{"compound": "α-aluminum oxide", "system": "arsenic at the oxygen position (AsO), charge 0, spin 1/2, about C2 symmetry, nucleus: Al with 5 O at 1.78 to 2.18 Å, 2.28 Å from the atom with the most spin, mean of 2 alike", "method": "DD-PBE0 on HSE06 geometries", "aluminum-27 nuclear quadrupole coupling eQV_zz/h [MHz]": -12.9, "site spin magnetisation (Voronoi-cell integration) [electrons]": 0.048}
{"compound": "w-aluminum nitride", "system": "germanium at the aluminum position (GeAl), charge 0, spin 1/2, about Cs symmetry, nucleus: Al with 4 N at 1.89 to 1.91 Å, 2.94 Å from the atom with the most spin, mean of 2 alike", "method": "PBEsol on HSE06 geometries", "remark": "this charge is never the stable one", "aluminum-27 nuclear quadrupole coupling eQV_zz/h [MHz]": -1.76, "site spin magnetisation (Voronoi-cell integration) [electrons]": 0.021}